Calculated properties

compound  symmetry  method  spin-splitting energy ΔE (VB) [meV]  spin-splitting parameter α of the valence band [eV Å]  spin splitting of the conduction band [meV]  conduction-band spin-splitting coefficient α [eV Å]
In₂PoSe₂  I4₁md, #109  r2SCAN + spin-orbit coupling  4  0.21  150  1.9